DFT results

Q: What does r2SCAN+rVV10 give for Tl$_2$RbSbF$_6$ (space group P1, no. 1)?
A: The E$_f$ is -2.4 eV per atom.